Calculated properties

crystal & space group & theory & elastic Debye temperature θD [K] \\
\hline
ordered Sn0.25Ge0.5Si0.25S2 & P2 & PET-OMat-S (machine-learned potential) & 237.4 \\